MACE-MPA-0+D3(BJ) (machine-learned potential) gives CdO2Sn (#11) a formation energy of -1.3 eV per atom.